Q: What does DFT (r2SCAN) give for RhAg3Cu4 (P2/m) (+2.4% biaxial strain in the (001) plane)?
A: The average volume per atom is 14.4 Å³/atom.

Q: What does DFT (r2SCAN) give for Ru3ZnSi2 (ruthenium zinc silicide) (#123) (P = 9 GPa)?
A: The average volume per atom is 12.3 Å³/atom.

Q: What does HSE06+D3 give for C10H7P3 (#2)?
A: The average volume per atom is 13.0 Å³/atom.

Task: estimate the DFT (r2SCAN) result for Au2SnBi (Pmmn).
Answer: average volume per atom 24.3 Å³/atom